{"compound": "triclinic C₂₈H₂₆Sn₂", "space_group": "P1̄, #2", "method": "r²SCAN+D3(BJ)", "remark": "doubtful: two programs disagree under rVV10", "electron effective mass [m_e]": 2.35}